Within PBEsol, the (010) La₈CuSn₂ surface [P1̄] (6.4 Å thick film) is found to have a surface energy per unit area of 0.90 J/m2.
Li substituting for Se (site 1 of 2) in GaSe [P-6m2] (1 in 16) was studied in rVV10 (remark: doubtful: the moment doesn't fit the electron count, so bands are partly filled on this k-mesh), where its total magnetic moment per cell equals 0.778 μB and its largest on-site spin moment equals 0.061 μB.
Sr₂AgPdAu₈ [P6̄m2] was studied in HSE06, where its calculated E_g equals 0.00 eV.
Within BEEF-vdW, substitutional Ge on the Si site (Ge(Si)) (6-fold site) in TiTaSi [P31m] (1-in-9 replacement) (remark: doubtful: it includes the strain energy of another functional's geometry) is found to have a substitution energy of 0.56 eV.
Within PBEsol, AuCuSnBi [P3m1] is found to have a calculated E_g of 0.00 eV.
Within WC, a neutral H interstitial defect (Hᵢ) in Rb₂ScInCl₆ [R3̄] (30-site supercell) (remark: doubtful) is found to have a calculated maximum bandgap in the neighbourhood of the Fermi energy of 1.286 eV.
A freestanding sheet of Ca₂PbBr₆ [C2/m] (layer number N = 1) was studied in LDA, where its EA equals 3.95 eV.
Zr₅O₈ [R3̄m] was studied in r2SCAN, where its atomic volume equals 13.4 Å³ per atom.